Ti8CN3 (C222), +2.4% biaxial strain in the (001) plane by GFN1-xTB (tight binding) -> total energy per atom referenced to zero strain 11.88 meV per atom, mean in-plane stress σ∥ (positive = tensile) 6.103 GPa